First-principles data

- trigonal Ni₂Al₃ (P3̄m1, No. 164), Re impurity, rich limits set by the pure elements or spontaneous vacancies, ignoring other compounds: RPBE on r²SCAN geometries (remark: the same calculation in r2SCAN missed its lab check) activation energy for Ni-vacancy-mediated diffusion at equilibrium under Ni-rich conditions, referenced to the most stable site 4.80 eV, equilibrium Ea for Ni-vacancy-assisted diffusion from the ground-state site, Al-rich 2.62 eV